According to r2SCAN+DMFT at 600 K with a fixed double counting, GaFe2 (Pnma, #62) has a relative DMFT spectral weight of the magnetic ions at the poorer gap edge (taken as 0 for no gap or a gap set by a wide band) of 0.00 % and a mean long-time local moment on iron in dynamical mean-field theory of 1.67 Bohr magnetons.